r2SCAN meta-GGA run on zinc-blende ZnS [F-43m], vacancy of S, net spin 0 μB at charge +2 and 1 μB at charge +1 (remark: one charge is never the lowest (negative U); from an extrapolated curve; such barriers missed their lab check, and real ones can be far lower) finished: classical thermal barrier for electron capture from the 1D configuration-coordinate model, starting charge state +2 = 0.03 eV